* aqueous Si(OH)₂F-H + F⁻ reaction (Si–H scission), associative pathway, 3 additional explicit waters, etchant concentration 1 mol/L: LC-ωPBE-D3(BJ)/SMD//B3LYP-D4 (remark: this method missed its lab check; the change with temperature is unreliable) log10 of the Eyring rate per bond in s⁻¹ (80 °C, 1 mol/L of etchant) -1.3
* cubic IrAl [Pm3̄m]: PBEsol (remark: not checked against measurements; pairs of vacancies form at almost no cost in this crystal) Schottky defect formation energy per formula unit (defects far apart) 0.23 eV, antisite pair formation energy (defects far apart) 5.73 eV, Ir Frenkel pair formation energy (defects far apart) 7.95 eV, Al Frenkel pair formation energy (defects far apart) 8.72 eV
* cyclo[C(C(C)(CH₃))CHCHC(CO)CHCH]* + O* → cyclo[C(C(C)(CH₂))CHCHC(CO)CHCH]* + OH* on Ru(101̄1): rev-vdW-DF2 (remark: not checked against measurements) reaction energy (each species adsorbed separately) 0.26 eV
* the reaction Al(C2H5)3F* + TiF3* → Al(C2H5)2F* + Ti(C2H5)F3* on Al-terminated γ-TiAl(110): rev-vdW-DF2 (remark: this method puts whole depositions too far uphill) reaction energy (each species adsorbed separately) -0.97 eV
* tetragonal BaTiO3 [P4mm], Co on Ba's site, with the pure elements as reservoirs: HSE06 (remark: the perfect host is probably unstable at 0 K; a hybrid suits this metal reservoir poorly; not checked against measurements) formation energy with Fermi level in mid gap 4.33 eV, most stable charge with Fermi level in mid gap 0.00 e, formation energy with Fermi level at valence band top (charge +3) 2.28 eV, formation energy with Fermi level at valence band top (charge +1) 2.76 eV, formation energy with Fermi level at valence band top (charge 0) 4.33 eV
* clean Mo(110), C atom (in C2H5; bonded to 2 H and C, and to 3 Mo of the surface) of reacted AlEt3 (split into C4H10Al (on Mo) and C2H5 (on Mo)), areal coverage of 0.89 per square nanometer: r2SCAN+rVV10 (remark: other products may be lower) shortest bond length C-H 1.13 Å, longest bond length C-H 1.14 Å, bond length C-C 1.52 Å, shortest bond length C-Mo (to the surface) 2.31 Å, longest bond length C-Mo (to the surface) 2.40 Å, height above the adsorbate-free surface's top heavy atom 1.7 Å
* Re(0001) with 3.8×10¹⁴ Cl/cm² on its terrace, etch step *ReO3 + *Cl → ReO3Cl(g) (the Re is an adatom, and takes Cl from the terrace), cell area 1.05 nm²: rev-vdW-DF2//r2SCAN+rVV10 (remark: not checked against measurements) reaction energy (to the adsorbed product in its lowest form found) 0.86 eV
* α-cristobalite SiO2(101) with 4.9 single silanols per nm², band of the bend of OH bonded to Si (mixed with the motion of the slab's own bonds; the higher in wavenumber of 2 such; 2 modes per cell) at the reacting site before the step O-H* + SiMe3Cl → O-SiMe2Cl* + CH4, 1.6 nm² cell: PBEsol (remark: not checked against measurements; rough, from few k-points) infrared intensity (per cell, summed over both in-plane directions) 200 km/mol
* short-circuited metal-insulator-metal stack (metal: Pt(111), insulator: wurtzite Al₀.₆₇Sc₀.₃₃N(0001)), 8 cation planes thick, ordered alloy with zigzag chains of the rarer cation, at -1% biaxial strain, fcc Pt strained to fit the film, abrupt single-domain model, at the interface that the polarization points away from: r2SCAN+rVV10 (remark: not checked against measurements) areal density of contacts from the film's Al to the electrode's Pt 11.1 per nm², shortest length of contacts from the film's Al to the electrode's Pt 3.04 Å, mean length of contacts from the film's Al to the electrode's Pt 3.06 Å
* gaseous AsHI, name: hydridoiodoarsenic: ωB97M-V without VV10//ωB97X-D3(BJ) (remark: not checked against measurements) mean static electronic polarizability 10.2 Å³
* aqueous half-reaction [Ru(H2O)6]³⁺ + e⁻ ⇌ [Ru(H2O)6]²⁺: r2SCAN-D4/SMD//B3LYP-D4 with no outer waters and a literature proton hydration energy (remark: the same calculation in ωB97M-V/SMD missed its lab check; the method's mean absolute error on like measurements is 0.26 V) standard reduction potential vs SHE 0.49 V
* atomic H adsorbed on Ni-terminated δ-Ni2Si(100) (axes b < a < c) precovered with 1.9 (EtCp) per nm², A = 1.57 nm²: RPBE//rev-vdW-DF2 (remark: the same calculation in rev-vdW-DF2 missed its lab check on clean surfaces; the clean surface's cell may differ in width) change in adsorption energy from the clean surface (positive if weaker) 0.25 eV
* the gas-phase ion-pair formation e⁻ + MoCpH(CO)3 → MoCp(CO)3⁺ + H⁻ + e⁻: PBE0-D3(BJ)//ωB97X-D3(BJ) (remark: not checked against measurements) thermochemical threshold energy at 0 K 9.55 eV
* Si(111), with one H on each top Si atom, surface Si atom (bonded to 3 Si, and to Si of the adsorbate; 0.1 Å above the adsorbate-free surface's top heavy atom) beside the adsorbed product of the step Si-H* + SiMe3(NMe2) → Si-SiMe3* + HNMe2, coverage 0.87 per nm²: PBEsol ΔSCF on r2SCAN+rVV10 geometries (remark: its lab check passed, but had no case like this; the product may have lower forms) core-level Si 2p3/2 binding energy (from the vacuum level of the adsorbate-free surface, calibrated to one measured line) 104.05 eV, core-level Si 2p3/2 binding-energy shift (relative to the substrate's own line) -0.08 eV
* amorphous InGaZnO_x (In/Ga/Zn molar ratio 5/1/6), O atom (bonded to 2 In and 2 Zn at 2.04 to 2.20 Å), quenched, defect-free, sample ID 2: r2SCAN (remark: such values missed their lab check; a learned potential made the glass; the sign means little, as η is near 1) quadrupole coupling C_Q of ¹⁷O -3.87 MHz, field-gradient asymmetry η 0.91
* W(C₂H₅)F₄(a) → W(C₂H₅)F₃(a) + F(a) on the W(110) facet: optB88-vdW//rev-vdW-DF2 (remark: the same calculation in rev-vdW-DF2 missed its lab check; no saddle, as the path falls straight to the products) energy of the proposed path's top above the adsorbed reactant 0.05 eV